Calculated properties

Calculations on the reaction N (adatom) + As (top layer) → N (top layer) + As (adatom) (an adatom's exchange into the top layer) on clean (110)-oriented InAs surface (1.57 nm² simulation cell) with transition-state theory on HSE06-D3(BJ)//r²SCAN+rVV10 (remark: not checked against measurements) yield a log10 of the rate constant of crossing the barrier in s⁻¹ (from an intermediate, 400 °C) of 4.1, a log10 of the rate constant of crossing the barrier in s⁻¹ (from an intermediate, 550 °C) of 5.6 and a log10 of the rate constant of crossing the barrier in s⁻¹ (from an intermediate, 700 °C) of 6.7.

Calculations on the reaction SiCl4(g) → SiCl3* + Cl* (dissociative adsorption) at two neighbouring top atoms (bare Si and bare Si) on otherwise H-terminated Si(111) (1.15 nm² simulation cell) with transition-state theory on HSE06-D3(BJ)//r²SCAN+rVV10 (remark: r2SCAN+rVV10 missed its lab check on barriers) yield a log10 of the rate constant of crossing the barrier in s⁻¹ (from the adsorbed state, 800 °C) of 10.3 and a log10 of the rate constant of crossing the barrier in s⁻¹ (from the adsorbed state, 1000 °C) of 10.6.

Calculations on the reaction H* + H* → H2(g) (recombinative desorption) at neighbouring atoms of two dimers in one row (Si-H and Si-H) on Si0.75Ge0.25(001) 2×1, H-covered, strained to Si, −1.0% (2.36 nm² simulation cell) with transition-state theory on RPBE//r²SCAN+rVV10 (remark: r2SCAN+rVV10 missed its lab check on barriers; one random arrangement of the alloy) yield a log10 of the rate constant of crossing the barrier in s⁻¹ (400 °C) of -1.6, a log10 of the rate constant of crossing the barrier in s⁻¹ (600 °C) of 2.1, a log10 of the rate constant of crossing the barrier in s⁻¹ (800 °C) of 4.4 and a log10 of the rate constant of crossing the barrier in s⁻¹ (1000 °C) of 6.0.

Calculations on the reaction AsH3(g) → AsH2* + H* (dissociative adsorption; AsH2 goes to the Ga atom and H to the Si atom) at the two atoms of one dimer (bare Si and bare Ga) on clean (001) surface of silicon with 2×1 periodicity (2.36 nm² simulation cell) with transition-state theory on HSE06-D3(BJ)//r²SCAN+rVV10 (remark: r2SCAN+rVV10 missed its lab check on barriers; a lower path may exist; the adsorbed state is at another site) yield a log10 of the rate constant of crossing the barrier in s⁻¹ (from the adsorbed state, 400 °C) of 5.8, a log10 of the rate constant of crossing the barrier in s⁻¹ (from the adsorbed state, 600 °C) of 7.5, a log10 of the rate constant of crossing the barrier in s⁻¹ (from the adsorbed state, 800 °C) of 8.5 and a log10 of the rate constant of crossing the barrier in s⁻¹ (from the adsorbed state, 1000 °C) of 9.3.

Calculations on the reaction Ge (adatom) + Sb (top layer) → Ge (top layer) + Sb (adatom) (an adatom's exchange into the top layer) on clean Si(001)-2×1, with its top layer of Sb (2.36 nm² cell) with transition-state theory on r²SCAN+rVV10 (remark: not checked against measurements) yield a log10 of the rate constant of crossing the barrier in s⁻¹ (400 °C) of 6.2, a log10 of the rate constant of crossing the barrier in s⁻¹ (600 °C) of 7.6, a log10 of the rate constant of crossing the barrier in s⁻¹ (800 °C) of 8.5 and a log10 of the rate constant of crossing the barrier in s⁻¹ (1000 °C) of 9.2.

Calculations on the reaction NH2* + aniline → NHPh* + NH3 (surface group's replacement) on α-cristobalite SiO2(101) with NH2 at an areal density of 4.9 × 10¹⁴ cm⁻² (computational cell spanning 1.63 nm^2) with transition-state theory on HSE06-D3(BJ)//r²SCAN+rVV10 with a ωB97M-V cluster correction (remark: not checked against measurements; the surface is metastable, as it has a lower form) yield a log10 of the rate constant of crossing the barrier in s⁻¹ (from the adsorbed state, 100 °C) of -9.3, a log10 of the rate constant of crossing the barrier in s⁻¹ (from the adsorbed state, 200 °C) of -4.7, a log10 of the rate constant of crossing the barrier in s⁻¹ (from the adsorbed state, 300 °C) of -1.8 and a log10 of the rate constant of crossing the barrier in s⁻¹ (from the adsorbed state, 400 °C) of 0.3.

Calculations on the reaction NMe2* → MeN=CH2* + H* (ligand's decomposition on a metal; following HNMe2 → NMe2* + H) on Rh(111) surface, no adsorbates or surface termination groups (0.99 nm² simulation cell) with transition-state theory on r²SCAN+rVV10 (remark: r2SCAN+rVV10's magnetism here may be an artefact) yield a log10 of the rate constant of crossing the barrier in s⁻¹ (100 °C) of 8.0, a log10 of the rate constant of crossing the barrier in s⁻¹ (200 °C) of 9.1, a log10 of the rate constant of crossing the barrier in s⁻¹ (300 °C) of 9.7 and a log10 of the rate constant of crossing the barrier in s⁻¹ (400 °C) of 10.2.

With transition-state theory on HSE06-D3(BJ)//r²SCAN+rVV10, we obtain for the reaction O-H* + Hf(NMe2)4 → O-Hf(NMe2)3* + HNMe2 (first ligand exchange) on hydroxylated hexagonal La2O3(0001), with 10.0 OH per nm² (1.20 nm² cell) (remark: r2SCAN+rVV10 missed its lab check on barriers; the products lie above the transition state) a log10 of the rate constant of crossing the barrier in s⁻¹ (from the adsorbed state, 100 °C) of 8.8, a log10 of the rate constant of crossing the barrier in s⁻¹ (from the adsorbed state, 200 °C) of 9.6, a log10 of the rate constant of crossing the barrier in s⁻¹ (from the adsorbed state, 300 °C) of 10.0 and a log10 of the rate constant of crossing the barrier in s⁻¹ (from the adsorbed state, 400 °C) of 10.4.